{"formula": "3C-carborundum", "sg": "F4̄3m, cubic", "case": "point defect Cd_Si, charge state -2", "xc": "r²SCAN + T-matrix", "remark": "not checked against measurements; the defect's scattering is probably a little low; a charged defect's resonance can depend on the cell's size", "lowest resonance frequency of phonon scattering from scattering phase shifts, sharp and broad resonances alike [THz]": 4.1}
{"formula": "alpha-Al2O3", "sg": "R-3c", "case": "interstitial Cu, charge +1", "xc": "r²SCAN + T-matrix", "remark": "not checked against measurements; the defect's scattering is probably a little low; a charged defect's resonance can depend on the cell's size; rough, as an atom is too loosely held to be harmonic", "lowest resonance frequency of phonon scattering from scattering phase shifts, sharp and broad resonances alike [THz]": 1.7}